Simulation summary

Pb2AsI [R3m], P substituting for As, 1 in 7 by PET-OMat-S (machine-learned potential) -> energy of substitution 0.15 eV
half-Heusler TaIrGe, iridium-site platinum (PtIr), 1 in 8 by revTPSS (remark: doubtful: it includes the strain energy of another functional's geometry) -> energy of substitution 1.04 eV
CaZnO$_2$ [P3$_1$21], zinc-site gallium (GaZn), 1 in 9 by DFT-r2SCAN -> energy of substitution 0.42 eV
CaPtF$_6$ [R$\bar{3}$], calcium-site cadmium (CdCa), 1 in 4 by r2SCAN+D3(BJ)-ATM -> energy of substitution 5.40 eV
In$_2$Al$_2$N$_3$Sb [Pm], nitrogen-site silicon (SiN) (site 3 of 6), 1 in 12 by DFT (LDA) (remark: doubtful: it includes the strain energy of another functional's geometry) -> energy of substitution 3.75 eV
Mg4Pt2PdAu [R-3m], Ga substituting for Pt, 1 in 8 by DFT-HSE06 -> energy of substitution 1.51 eV
hexagonal MgB$_2$, boron-site gallium (GaB), 1 in 48 by DFT-r2SCAN -> energy of substitution 2.14 eV
MgPb7Se8 [P-1], Sn substituting for Pb (site 3 of 4), 1 in 14 by r2SCAN+rVV10 (remark: doubtful: it includes the strain energy of another functional's geometry) -> energy of substitution 0.47 eV
GeSi5 [Pm], Al substituting for Ge, 1 in 8 by DFT (LDA) (remark: doubtful: it includes the strain energy of another functional's geometry) -> energy of substitution 0.51 eV
TiIr$_7$ [Fm$\bar{3}$m], iridium-site nickel (NiIr) (next to 10 Ir and 2 Ti), 1 in 28 by DFT-r2SCAN -> energy of substitution 0.30 eV
Sc$_3$SiC [Pm$\bar{3}$m], silicon-site indium (InSi), 1 in 7 by PET-OMat-S (machine-learned potential) -> energy of substitution -0.04 eV
MoSi2-type Au$_2$Al, aluminum-site germanium (GeAl), 1 in 16 by rev-vdW-DF2 (remark: doubtful: it includes the strain energy of another functional's geometry) -> energy of substitution 1.39 eV